AgAlSeS (I212121) by HSE06 hybrid DFT → formation enthalpy -0.83 eV/atom
CaZnAl (F-43m, #216) by HSE06 hybrid DFT → formation enthalpy -0.05 eV/atom
Cu3PSe4 (P-43m, #215) by DFT (PBEsol) → formation enthalpy -0.11 eV/atom
LiTlGeF6 (P312) by HSE06 hybrid DFT → formation enthalpy -2.61 eV/atom
ReRh2 (Immm, #71) by DFT (PBEsol) → formation enthalpy -0.14 eV/atom
BaAuSn2Ge (I4mm) by WC → formation enthalpy -0.56 eV/atom
BeMg4SSe4 (R3m) by optB86b-vdW (remark: doubtful: it includes the strain energy of another functional's geometry) → formation enthalpy -1.20 eV/atom
AuPS2 (Pm) by PET-MAD-S 1.6+D3(BJ) (machine-learned potential) → formation enthalpy -0.20 eV/atom